First-principles data

Within optB88-vdW on rev-vdW-DF2 geometries, an ordered monolayer of the sulfonic acid C18H38O3S (R-SO3H → RSO3* + H*, R = octadecyl, H* on a surface anion) on clean wz-ZnO(10-10) surface (2-molecule cell, 3.98 molecules/nm²) (remark: not checked against measurements) is found to have a per-molecule reaction energy ΔEr (from the uncoated surface and gaseous reactant, ΔEr < 0 favorable) of -4.77 eV.

An ordered monolayer of the amine C6H7N (R-NH2 → RNH2*, R = phenyl) on clean rutile GeO2 (110) surface (1-molecule cell, 2.8 molecules/nm²) was studied in BEEF-vdW on rev-vdW-DF2 geometries (remark: not checked against measurements; sensitive to the slab's thickness), where its per-molecule reaction energy ΔEr (from the uncoated surface and gaseous reactant, ΔEr < 0 favorable) equals -1.43 eV.

Within r2SCAN+rVV10 on rev-vdW-DF2 geometries, an ordered monolayer of the phosphonic acid C18H39O3P (R-PO(OH)2 → RPO3H* + H*, R = octadecyl, H* on a surface anion) on bare rutile TiO2(110) (2.61 molecules per nm², 1 per cell) (remark: not checked against measurements; sensitive to the slab's thickness) is found to have a per-molecule reaction energy ΔEr (from the uncoated surface and gaseous reactant, ΔEr < 0 favorable) of -4.28 eV.

Within optB88-vdW on rev-vdW-DF2 geometries, an ordered monolayer of the phosphonic acid C12H27O3P (R-PO(OH)2 → RPO3H* + ½ H2, R = dodecyl) on bare Cu(110) substrate (2-molecule cell, 4.46 molecules/nm²) (remark: not checked against measurements; a thicker slab binds a little more weakly) is found to have a per-molecule reaction energy ΔEr (from the uncoated surface and gaseous reactant, ΔEr < 0 favorable) of -3.45 eV.

Within optB88-vdW on rev-vdW-DF2 geometries, an ordered monolayer of the thiol C18H38S (R-SH → RS* + ½ H2, R = octadecyl) on bare Al(111) substrate (1-molecule cell, 4.84 molecules/nm²) (remark: not checked against measurements; a thicker slab binds a little more weakly) is found to have a per-molecule reaction energy ΔEr (from the uncoated surface and gaseous reactant, ΔEr < 0 favorable) of -3.25 eV.

Within rev-vdW-DF2, an ordered monolayer of the alcohol C4H10O (R-OH → RO* + H*, R = butyl, H* on a surface anion) on bare tetragonal SrTiO3(001), TiO2-ended (1-molecule cell, 3.3 molecules/nm²) (remark: not checked against measurements) is found to have a per-molecule reaction energy ΔEr (from the uncoated surface and gaseous reactant, ΔEr < 0 favorable) of -1.73 eV and a reaction energy per unit area relative to the uncoated surface and gas-phase molecules (negative = favorable) of -5.7 eV/nm².